DFT results

Calculations on As substituting for S (next to 4 Bi) in SrBi2S4 (Cmcm) (1 in 16) with PBEsol (remark: doubtful: it relaxed to a cell whose proportions differ from the given one's by over 8%) yield a M_tot per cell of 1 μB and a largest atomic spin magnetic moment of 0.484 μB.
With rMS-RPBEl, we obtain for substitutional N on the O site (NO) (next to 1 Ga and 2 Ta) in orthorhombic GaO4Ta (Cmmm, no. 65) (1 in 16) a M_tot per cell of 1 μB and a largest atomic spin magnetic moment of 0.537 μB.